Simulation summary

Crystal & Functional & Remark & Hopping rate per path in the second easiest direction at 25 °C [s⁻¹] & Hopping rate per path in the second easiest direction at 100 °C [s⁻¹] & Hopping rate per path in the second easiest direction at 250 °C [s⁻¹] & Hopping rate per path in the second easiest direction at 400 °C [s⁻¹] \\
\hline
single ruthenium adatom on the (110) surface of tungsten with half a monolayer of oxygen ordered (2×1) in threefold hollow sites & transition-state theory on r2SCAN+rVV10 & this method missed its lab check on barriers; the adatom is metastable, as it's lower once it enters or rearranges the surface; a lower route may have been missed & 7e-12 & 3.9e-07 & 0.10 & 100 \\
isolated Au atom on 2×1-reconstructed Si(100) with each dimer atom capped by one Cl & transition-state theory on HSE06//r2SCAN+rVV10 with r2SCAN+rVV10's prefactor & the same calculation in r2SCAN+rVV10 missed its lab check on barriers; it lies within the top layers, so is no ordinary adatom; may depend on the cell and k-mesh & 0.00075 & 0.67 & 1600 & 110000 \\